step HCOOH* → COOH* + H* on DMBD-precovered Ru(0001) (1.3 DMBD/nm²), 1.59 nm² cell, dmbd: 2,3-dimethylbutadiene
functional: RPBE//rev-vdW-DF2
remark: not checked against measurements
reaction energy (each species adsorbed separately): -0.63 eV

4H-SiC(0001), with one H on each top Si atom, reaction Si-H* + AlMe3 → Si-AlMe2* + CH4 (ligand exchange on a hydrogen-ended surface), 0.98 nm² cell
functional: r²SCAN+rVV10
remark: on the hexagonally stacked one of this polytype's two terraces
theoretical gap of the thin slab with its surface states (before the step): 2.84 eV
theoretical gap of the thin slab with its surface states (at the transition state): 2.69 eV
theoretical gap of the thin slab with its surface states (after the step, with any gaseous product gone): 2.84 eV

alpha-alumina [R-3c, No. 167], carbon replacing aluminum paired with calcium replacing aluminum, charge state 0
functional: DFT-r2SCAN
remark: such values missed their lab check
initial-state O 1s binding-energy shift from the perfect crystal (one atom 2.9 Å from the defect's centre, the lower in value of 2 sorts there): -0.36 eV
initial-state O 1s binding-energy shift from the perfect crystal (one atom 2.9 Å from the defect's centre, the higher in value of 2 sorts there): 0.41 eV
initial-state O 1s binding-energy shift from the perfect crystal (one atom 3.2 Å from the defect's centre): -1.22 eV
initial-state O 1s binding-energy shift from the perfect crystal (one atom 3.4 Å from the defect's centre): -0.85 eV
initial-state O 1s binding-energy shift from the perfect crystal (one atom 3.5 Å from the defect's centre, the lower in value of 2 sorts there): -0.58 eV
initial-state O 1s binding-energy shift from the perfect crystal (one atom 3.5 Å from the defect's centre, the higher in value of 2 sorts there): 0.19 eV

HfSiO4/Si(001), O vacancy (charge 0; 5.7 Å into the amorphous HfSiO4 from the interface; nearest its centre are Si at 1.2 Å, Si at 1.3 Å and O at 2.2 Å) in a stack
functional: PBEsol on HSE06 geometries
remark: atoms' shifts narrowly missed their lab check; one small model of the interface
initial-state Hf 4f binding-energy shift caused by the defect (one atom 3.7 Å from the defect's centre): 0.08 eV
initial-state Hf 4f binding-energy shift caused by the defect (one atom 3.8 Å from the defect's centre): 0.02 eV
initial-state O 1s binding-energy shift caused by the defect (one atom 4.0 Å from the defect's centre): -0.03 eV
initial-state Hf 4f binding-energy shift caused by the defect (one atom 4.0 Å from the defect's centre): 0.01 eV

amorphous In-Ga-Zn oxide (In:Ga:Zn = 10:1:1), Ga atom (bonded to 4 O; to 5 O without the defect; 3.81 Å from the defect) at interstitial H (charge -1; as a hydroxyl; nearest metals In at 2.5 Å, In at 2.6 Å, In at 2.7 Å, In at 2.7 Å and In at 3.0 Å)
functional: DFT-r2SCAN
remark: such values missed their lab check; a learned potential made the glass; it may ionize in a larger cell; metals trap two of the electrons, and in HSE06 such forms are almost never as stable as charge +1; includes a lasting rearrangement of the glass
quadrupole coupling C_Q of ⁷¹Ga: 26.3 MHz
field-gradient asymmetry η: 0.66

Nb solute at the Σ5(210)[001] STGB in fcc Ir, 0.83 nm² per solute atom
functional: RPBE
remark: only its sign in r2SCAN was checked against measurements; the fracture surfaces are metastable
Rice-Wang change in the work of separation per solute atom (negative if embrittling) (solute at its most stable site on either fracture surface): -0.09 eV

amorphous ternary oxide containing indium and gallium in a mole ratio of 1 to 5, Ga atom (bonded to 4 O; 3.12 Å from the defect) at interstitial H (charge -1; as H on metal; nearest metals Ga at 1.6 Å, Ga at 2.1 Å, In at 2.9 Å, Ga at 3.0 Å and Ga at 3.0 Å)
functional: DFT-r2SCAN
remark: not checked against measurements; a learned potential made the glass; usually not the lowest form at this charge; without the cell's charged background, about 0.2 eV higher per unit of positive charge; with the core hole its sign may differ
initial-state Ga 1s binding-energy shift (relative to its element's mean in the defect-free film): -0.18 eV
initial-state Ga 1s binding-energy shift (relative to the same atom without the defect): -0.20 eV

wurtzite AlN [P63mc], Ca on Al's site next to a vacancy of N, net spin 0 μB at charge 0 and 1 μB at charge -1
functional: DFT-HSE06
mass-weighted displacement ΔQ between the charge states (0/-1): 1.55 amu^½ Å
largest displacement of an atom between the charge states (0/-1): 0.14 Å

MgSe4Zn3 [P-43m, No. 215], boron replacing selenium, ordered phase of the alloy
functional: DD-RSH-CAM
transition level above valence band (+3/+2): 1.26 eV
transition level below conduction band (+3/+2): 2.11 eV
transition level above valence band (+2/0): 1.32 eV
transition level below conduction band (+2/0): 2.05 eV
transition level above valence band (0/-1): 1.84 eV
transition level below conduction band (0/-1): 1.53 eV

amorphous ternary oxide containing gallium and zinc in a mole ratio of 1 to 2, O atom (neighbours Ga at 1.80 Å (which has 4 O), Zn at 1.91 Å (4 O), Zn at 1.92 Å (4 O)), pristine, quenched model 5
functional: HSE06 ΔSCF on r²SCAN geometries
remark: not checked against measurements; a learned potential made the glass
core-level O 1s binding-energy shift (relative to its element's mean in the defect-free film): -0.77 eV

Gd-doped polar orthorhombic HfO2 (Pca2₁) with Gd on 12.5% of cation sites and charge-compensating vacancies on 3.12% of O sites, (111) film, 0% biaxial strain, one Hf28Gd4O62 SQS
functional: DFT (LDA)
remark: not checked against measurements
mean static permittivity (at fixed strain): 22.7
static permittivity normal to the film (at fixed strain): 22.4
mean optical permittivity: 5.03
static permittivity along the long axis a (at fixed strain): 20.0
static permittivity along b (at fixed strain): 23.4
static permittivity along the polar axis c (at fixed strain): 24.8

Mo (molybdenum) [Im-3m, No. 229], Ag randomly substituted for Mo, 3.0 defects per 100 lattice sites
functional: DFT-PBEsol
root-mean-square displacement of the atoms from their lattice sites: 0.04 Å
largest principal strain against the perfect crystal at equal volume (in any cell, uncertain by up to 2 points): 0.1 %

zinc on the hafnium site near the interface of a-HfO2 on a-In3GaZn2O8, interface 2, depth 2.5 Å into a-HfO2, 7 oxygen neighbors
functional: DFT-r2SCAN
remark: one site in one model; includes a wider rearrangement of the stack; involves a charge at which the stack's own anions bond to each other; the same calculation in HSE06 missed its lab check
effective correlation energy U (charge -1): -0.54 eV

Be-doped polar orthorhombic HfO2 (Pca2₁) with Be on 3.12% of cation sites and charge-compensating vacancies on 1.56% of O sites, film orientation (111), biaxial strain 0%, one Hf31BeO63 SQS, switching path: uniform, via Pbcm, oxygen through the cation planes
functional: DFT (LDA)
remark: not checked against measurements
switching barrier: 166.6 meV per formula unit
energy of the reversed state relative to the start, with the dopants left in place: 11.8 meV per formula unit
spontaneous polarization (half the charge switched along c): 69.7 μC/cm²

aqueous HF2⁻-induced Ge–Ge bond cleavage in Ge(OGeH3)2(GeH3)–GeH3, a cluster model for germanium beneath its native oxide, 3 more waters included explicitly, 1 mol dm⁻³ etchant, proceeds directly with no adduct
functional: LC-ωPBE-D3(BJ)/SMD//B3LYP-D4
remark: this method missed its lab check; in ωB97M-V/SMD it lies below a neighboring minimum, so is no barrier from that side
Gibbs energy of the third transition state relative to the separated reactants (H transfer, 25 °C): 123.2 kJ/mol

SiO2(101) (α-cristobalite, 4.9 single silanols/nm²), band of the Si-O stretch of OH bonded to Si (mixed with the motion of the slab's own bonds; bend of OH bonded to Si; the higher in wavenumber of 2 such; 6 modes per cell) at the reacting site after the step O-SiMe3* + BCl3 → O-BCl2* + SiMe3Cl (earlier: SiMe3(NMe2) binds at O-H and loses NMe2 as HNMe2), 1.6 nm² surface cell
functional: r²SCAN+rVV10
remark: not checked against measurements; the product may have lower forms
infrared intensity (per cell, field normal to the surface): 220 km/mol